First-principles data

Within PBEsol, the (110) surface of fluorite-type Al2Cu (space group Fm-3m) (6.1 Å film) is found to have a work function of 4.55 eV.